crystal & symmetry & system & functional & result \\
\hline
GaAl3N4 & R-3m & +1.5% biaxial strain in the (11-20) plane & DFT (PBE) & cell volume per atom 9.0 Å³/atom \\
ordered In$_{0.5}$Ga$_{0.5}$N & P3m1, #156 & using the InAlN$_2$ cell parameters & PET-OMat-S (machine-learned potential) & modulus of rigidity (Hill average) 70.28 GPa; E$_{Hill}$ 185.1 GPa; second-order elastic constant C$_{11}$ 264.4 GPa; second-order elastic constant C$_{12}$ 119.3 GPa; second-order elastic constant C$_{13}$ 107.7 GPa; second-order elastic constant C$_{33}$ 323.1 GPa \\
Ca$_4$Bi$_2$O & I4/mmm, #139 & uniaxial strain ε = -1.5% along [001] & DFT (PBEsol) & average transverse strain 0.324 % \\
ordered Ta$_{0.5}$Nb$_{0.5}$C & P$\bar{6}$m2, #187 & (0001) biaxial strain, ε$_∥$ = +1.6%, ε$_⊥$ = 0 & DFT-LDA & mean nearest-neighbor separation 2.148 Å; minimum first-shell coordination distance d$_{min}$ of C 2.148 Å; maximum distance from C to its first-shell neighbors 2.183 Å \\